crystal, system, functional, remark, result
bare W(110), "reaction [C4H11O3P]* + Mo(cht)(CO)3 → [C4H11O3P]Mo(cht)(CO)2* + CO (Mo(cht)(CO)3 = tricarbonyl(cycloheptatriene)molybdenum) at a full inhibitor layer of butylphosphonic acid (bound by BuPO3H2 → PC4H10O3* + ½ H2; 5.4 per nm²), 1.48 nm² cell, gas at 10 Pa", transition-state theory on optB88-vdW//r²SCAN+rVV10, "not checked against measurements; from a constrained structure, not a true saddle; with estimated vibrations", Arrhenius activation energy of the reaction from the adsorbed state (250 °C) 6.10 eV; log10 of the rate constant of the reaction from the adsorbed state in s⁻¹ (250 °C) -49.3; log10 of the reaction probability per collision (250 °C) -60.6
clean Cu(111) surface, "reaction Ru(C6H6)(chd) → C12H13Ru* + H* (by C-H scission; Ru(C6H6)(chd) = (benzene)(1,3-cyclohexadiene)ruthenium) at a full inhibitor layer of butanethiol (bound by BuSH → C4H9S* + ½ H2; 6.1 per nm²), 1.48 nm² cell, gas at 10 Pa", transition-state theory on r²SCAN+rVV10, "not checked against measurements; a surface atom is drawn up, over an unknown barrier; from a constrained structure, not a true saddle; with estimated vibrations", Arrhenius activation energy of the reaction from the adsorbed state (250 °C) 4.78 eV; log10 of the prefactor of the reaction from the adsorbed state in s⁻¹ (250 °C) 13.5; log10 of the rate constant of the reaction from the adsorbed state in s⁻¹ (250 °C) -32.5; log10 of the reaction probability per collision (250 °C) -47.9
non-crystalline HfO2 with 6.7 surface OH groups per square nanometer, "reaction C2F3O2* + H2O → CF3COOH + OH* at a full inhibitor layer of CF3COOH (bound by CF3COOH + OH* → C2O2F3* + H2O; 4.2 per nm²), 1.19 nm² cell, gas at 10 Pa", transition-state theory on HSE06-D3(BJ)//r²SCAN+rVV10, r2SCAN+rVV10 missed its lab check on layers' densities and losses; a higher saddle may lie on the way; one patch of a glass that a learned potential made, Arrhenius activation energy of the reaction from the adsorbed state (250 °C) 1.63 eV; log10 of the rate constant of the reaction from the adsorbed state in s⁻¹ (250 °C) -3.1; log10 of the reverse rate constant in s⁻¹ (250 °C) 11.7; log10 of the reaction probability per collision (250 °C) -9.8
clean Ru(0001) surface, "reaction HfCp(NMe2)3 → C11H22HfN3* + H* (by C-H scission; HfCp(NMe2)3 = (cyclopentadienyl)tris(dimethylamido)hafnium) at a full inhibitor layer of benzenethiol (bound by PhSH → C6H5S* + ½ H2; 1.9 per nm²), less one molecule per cell,, 1.57 nm² cell, gas at 10 Pa", transition-state theory on optB88-vdW//r²SCAN+rVV10, "not checked against measurements; an unconfirmed saddle; the inhibitors move aside, over an unknown barrier; with estimated vibrations", Arrhenius activation energy of the reaction from the adsorbed state (250 °C) 0.54 eV; log10 of the rate constant of the reaction from the adsorbed state in s⁻¹ (250 °C) 7.9; log10 of the reverse rate constant in s⁻¹ (250 °C) 5.9; log10 of the reaction probability per collision (250 °C) -0.4
clean TiN(100) surface, "reaction Ru(tmm)(CO)3 → Ru(tmm)(CO)2* + CO* (Ru(tmm)(CO)3 = tricarbonyl(trimethylenemethane)ruthenium) at a full inhibitor layer of diethyl sulfide (bound by Et2S → C2H5S* + C2H5*; 2.2 per nm²), less one molecule per cell,, 1.78 nm² cell, gas at 10 Pa", transition-state theory on rev-vdW-DF2//r²SCAN+rVV10, "not checked against measurements; from a constrained structure, not a true saddle; with estimated vibrations", "Arrhenius activation energy of the reaction from the adsorbed state (250 °C) 0.64 eV; log10 of the rate constant of the reaction from the adsorbed state in s⁻¹ (250 °C) 6.9; log10 of the reverse rate constant in s⁻¹ (250 °C) 7.4; log10 of the forward rate per site in s⁻¹, ignoring the reverse reaction (250 °C) 0.5"
α-cristobalite SiO2(101) at a coverage of 4.9 Cl nm⁻², "reaction Cl* + RuO4 → RuO4Cl* (bound by one of its O in the place of that Cl), 1.63 nm² cell, gas at 10 Pa", transition-state theory on r²SCAN+rVV10, this method missed its lab check on sticking probabilities, "Arrhenius activation energy of the reaction from the adsorbed state (250 °C) 1.32 eV; log10 of the prefactor of the reaction from the adsorbed state in s⁻¹ (250 °C) 11.3; log10 of the rate constant of the reaction from the adsorbed state in s⁻¹ (250 °C) -1.4; log10 of the reverse rate constant in s⁻¹ (250 °C) 5.6; log10 of the forward rate per site in s⁻¹, ignoring the reverse reaction (250 °C) -9.5"
hydroxylated monoclinic ZrO2 (-111) surface with a bridging OH density of 4.5 nm⁻², "reaction O-H* + Zr(NMe2)4 → O-Zr(NMe2)3* + HNMe2 (Zr(NMe2)4 = tetrakis(dimethylamido)zirconium) at a full inhibitor layer of butanethiol (bound by BuSH + OH* → C4H9S* + H2O; 3.0 per nm²), less one molecule per cell,, 1.33 nm² cell, gas at 10 Pa", transition-state theory on HSE06-D3(BJ)//r²SCAN+rVV10, not checked against measurements; an unconfirmed saddle; other bonds change too; with estimated vibrations, Arrhenius activation energy of the reaction from the adsorbed state (250 °C) 0.40 eV; log10 of the rate constant of the reaction from the adsorbed state in s⁻¹ (250 °C) 9.3; log10 of the reverse rate constant in s⁻¹ (250 °C) 10.9; log10 of the reaction probability per collision (250 °C) -1.0